Crystal	Space group	Theory	Result
KHgPdF₆	C2	HSE06 hybrid DFT	calculated least direct gap 3.07 eV
niocalite (Ca₇NbSi₄O₁₇F)	-	r2SCAN + spin-orbit coupling	valence spin splitting 0.00 meV; conduction spin splitting 4 meV
SrRhBi	P21/m	r2SCAN+rVV10	states at Fermi level with spin-orbit coupling 0.51 per eV per atom
CuSe₂O₅ (copper diselenite)	Pbcn	r2SCAN shifted to the HSE06 gap	refractive index at long wavelengths 2.02; electronic permittivity 4.07; refractive index at 589 nm 2.09; birefringence at long wavelengths 0.065; birefringence at 589 nm 0.069; Abbe number 17
Mg₄Pd₂Pt	R3̄m	r2SCAN meta-GGA	states at the Fermi level 0.37 per eV per atom
LaYPt₂Ge₄	Immm	r2SCAN meta-GGA	absorption of a small sphere in water (400 to 700 nm) 13 μm²/μm³; absorption of a small sphere in water (700 to 1350 nm) 6.0 μm²/μm³
SrMg2Pd	Cmcm	r2SCAN meta-GGA	nearest neighbours (Mg–Pd) 2.78 Å; nearest neighbours (Sr–Pd) 3.17 Å
Mg2Ir3Sn	P-3m1	r2SCAN meta-GGA	electrons per atom (filled shells, Ir 5d) 8.4; band centre from the Fermi level (filled shells, Ir 5d) -2.58 eV; electrons per atom (filled shells, Sn 5s) 1.3; band centre from the Fermi level (filled shells, Sn 5s) -8.95 eV; electrons per atom (filled shells, Sn 5p) 2.9; band centre from the Fermi level (filled shells, Sn 5p) -4.65 eV
PdAlTe2	R3m	r2SCAN+rVV10	quadrupole coupling size (Al) 4.34 MHz; highest NQR line (Al) 1.30 MHz
TaRu₃Al₂	P4/mmm	r2SCAN meta-GGA	states at Fermi level with spin-orbit coupling 0.32 per eV per atom; cohesive energy with spin-orbit coupling 6.25 eV/atom
MnGe₂O₆	C2/c	r2SCAN+U	formation energy -1.8 eV/atom
Li₂CrCl₄	C2/c	r2SCAN+U	mean Bader basin volume (Li) 3.7 Å³; mean Bader basin volume (Cr) 11.8 Å³; mean Bader basin volume (Cl) 31.0 Å³
NaCd₄P₃	R3̄m	r2SCAN meta-GGA	shear modulus 24.8 GPa; Young's modulus 63.1 GPa; Poisson ratio 0.27; density 5.15 g/cm³; hydrostatic bulk modulus 42.7 GPa; universal anisotropy index 0.61
TlCeCu₂F₈	I422	HSE06 hybrid DFT	sizes of the largest moments within atomic spheres (Ce) 0.93 μB; sizes of the largest moments within atomic spheres (Cu) 0.81 μB
Ca₆Ag₅Al	Immm	r2SCAN meta-GGA	field gradient Vzz (Al) 0.63 ×10²¹ V/m²; field gradient's asymmetry (Al) 0.06; quadrupole coupling size (Al) 2.23 MHz; highest NQR line (Al) 0.670 MHz
Rh2TiIn	I4/mmm	r2SCAN meta-GGA	mean Bader charge (Rh) -0.98 e; mean Bader charge (Ti) 1.51 e; mean Bader charge (In) 0.46 e